First-principles data

AgCu2Mo in P4/mmm, on the lattice of MoPt2Ag
functional: optB88-vdW
density of states within about 0.2 eV of the Fermi level: 0.622 states/eV per atom
mean Fermi velocity: 4.308 10⁵ m/s

Hf3TiPd2 in P4mm, -0.8% biaxial strain in the (001) plane
functional: MACE-MPA-0 (machine-learned potential)
energy relative to the unstrained cell: 0.847 meV/atom
mean in-plane stress, positive in tension: -0.914 GPa

MgCa3O4 in Cmmm, -0.8% uniaxial strain along [001]
functional: PBEsol
volume: 12.5 Å³ per atom

Zr2HfN in C2
functional: PBEsol
density of states within about 0.4 eV of the Fermi level: 0.685 states/eV per atom
shear modulus (Hill average): 69.90 GPa
Young's modulus (Hill average): 181.4 GPa
highest zone-centre vibration of the computed cell: 520.9 cm⁻¹
energy of mixing from Hf3N and Zr3N in the P6322 structure: 0.7 meV/atom
Poisson's ratio (Hill average): 0.297